Simulation summary

Formula; Space group; Case; Functional; net magnetic moment μ [μB per atom]
MnCl2; C2/m; shear strain of +3% between the [010] and [100] directions; rev-vdW-DF2; 0.00